Computed values

DD-RSH-CAM predicts that a Ce dopant on a Zr site (Ce_{Zr}) in ZrO₂ (space group Pca2₁, orthorhombic) (remark: less sure for a partly filled d or f shell; the carriers may be the host's own; a charge may not be stable; not checked against measurements) has a (2+/0) transition level above the valence band of 1.41 eV, a (2+/0) transition level below the conduction band of 5.06 eV, a (-/3-) transition level above the valence band of 5.91 eV and a (-/3-) transition level below the conduction band of 0.56 eV.
DD-RSH-CAM gives Cl at an interstitial site (Clᵢ) in rutile GeO₂ (space group P4₂/mnm, tetragonal) (remark: a lower state may be missing; the host's gap may be too wide; this method missed its lab check) a (+/-) transition level above the valence band of 4.43 eV and a (+/-) transition level below the conduction band of 0.80 eV.
HISS predicts that Hf at a substitutional site (Hf_{C}) in cubic diamond (C) (net spin 1 μB at charge +1 and 0 μB at charge 0) (remark: this method missed its lab check) has a (+/0) donor level above the valence band of 0.76 eV and a (+/0) donor level below the conduction band of 5.26 eV.
HISS predicts that a Ti–vacancy defect pair (Ti_{Si}–V_{C}) in 4H-SiC (on the hexagonal site of C and the quasi-cubic site of Si, net spin 1 μB at charge -1 and 0 μB at charge -2) (remark: this method missed its lab check) has a (-/2-) double acceptor level above the valence band of 2.71 eV and a (-/2-) double acceptor level below the conduction band of 0.97 eV.
hybrid DFT (HSE06) predicts that a Li dopant on a Cd site (Li_{Cd}) in zinc-blende CdS (space group F4̄3m, cubic) (remark: not checked against measurements) has a (+/-) transition level above the valence band of 0.42 eV and a (+/-) transition level below the conduction band of 1.69 eV.
DFT (r2SCAN) predicts that a N dopant on an O site (N_{O}) in ferroelectric orthorhombic HfO₂ (in its lowest form at each charge) (remark: not checked against measurements) has a (+/0) donor level above the valence band of 0.81 eV, a pressure coefficient of the (+1/0) transition level relative to the valence band maximum of -18 meV/GPa and a pressure coefficient of the energy separation from the (+1/0) level up to the CBM of 29 meV/GPa.
DD-RSH-CAM predicts that Mg on Sc's site in cubic Sc2O3 (space group Ia-3) (on the 24d site with 6 O neighbours at a mean 2.12 Å) (remark: the host's gap may be too wide; this method missed its lab check) has a (3+/+) transition level above the valence band of 0.98 eV, a (3+/+) transition level below the conduction band of 6.30 eV, a (+/-) transition level above the valence band of 1.92 eV and a (+/-) transition level below the conduction band of 5.35 eV.
G0W0 from r2SCAN + r2SCAN relaxation energies gives a Bi dopant on an In site (Bi_{In}) in ZnInGaO₄ (space group R3m, rhombohedral) (remark: spin-orbit coupling matters here, and is left out; a charge may not be stable; the host's gap may be too narrow; not converged with the cell's size; not checked against measurements) a (2+/+) double donor level above the valence band of 1.74 eV and a (+/0) donor level above the valence band of 1.86 eV.